First-principles data

a Si dangling bond (backed by two Si and one O) with added OH near the interface of HfO2 on Si(001), 0.5 Å into the Si from interface 1, the upper (001) face of Si against HfO2 by DFT-HSE06 (remark: one site in one model) => net spin moment (charge state 0) 0.00 μB
isolated Cl atom on a suspended pristine bilayer of hexagonal SiO₂, in the landing configuration by rev-vdW-DF2 on r2SCAN+rVV10 geometries => net spin moment 1 μB
O dangling bond (backed by one Si) with F in place of the O near the interface of SiO2 on Si(001), in the amorphous SiO₂, 4.0 Å away from interface 1 by DFT-HSE06 (remark: one site in one model) => net spin moment (charge state 0) 0.00 μB, length of the F atom's shortest bond, to Si (charge state 0) 1.573 Å, intrinsic atomic orbital (IAO) charge of the F atom (charge state 0) -0.54 e
NH₃ substituting for S in freestanding monolayer 2H-MoS₂ by DFT-HSE06 (remark: the same atoms are lower as another defect; such sites, shapes and spins missed their lab check) => net spin moment (charge +2) 0.0 μB, net spin moment (charge +1) 1 μB, net spin moment (charge -1) 1 μB
O vacancy with added H near the interface of SiO2 on the polar faces of 4H-SiC, 0.9 Å inside the amorphous SiO₂ layer from interface 1, which it forms with the Si face ((0001)) of 4H-SiC by DFT-HSE06 (remark: one site in one model) => net spin moment (charge state +1) 0.00 μB, length of the H atom's shortest bond, to Si (charge state +1) 1.582 Å, intrinsic atomic orbital (IAO) charge of the H atom (charge state +1) -0.23 e
interstitial O near the SiO₂/Si₀.₇₅Ge₀.₂₅(110) interface, with Si₀.₇₅Ge₀.₂₅ strained to match Si, 0.3 Å into the Si0.75Ge0.25 from interface 1, bonded to 2 Si at charge 0 by DFT-HSE06 (remark: one site in one model) => net spin moment (charge state 0) 0.00 μB, length of the O atom's shortest bond, to Si (charge state 0) 1.614 Å, intrinsic atomic orbital (IAO) charge of the O atom (charge state 0) -0.89 e
H interstitial near the Si₃N₄–Si(001) interface, 8.5 Å into Si from interface 1, 2 Si bonds at q = +1, 1 Si bonds at q = -1 by DFT-HSE06 (remark: one site in one model) => net spin moment (charge state 0) 1 μB, length of the H atom's shortest bond, to Si (charge state 0) 1.605 Å, intrinsic atomic orbital (IAO) charge of the H atom (charge state 0) -0.11 e, largest Hirshfeld spin of one atom, on Si (charge state 0) 0.22 μB
tin atom replacing selenium in a free-standing 2H-WSe₂ monolayer by DFT-HSE06 (remark: such sites, shapes and spins missed their lab check) => net spin moment (charge -1) 1 μB, distance from the Sn atom to its nearest neighbour, W (charge -1) 2.90 Å, Bader charge of the Sn atom (charge -1) 0.28 e, net spin moment (charge -2) 0.0 μB, distance from the Sn atom to its nearest neighbour, W (charge -2) 2.84 Å, Bader charge of the Sn atom (charge -2) 0.15 e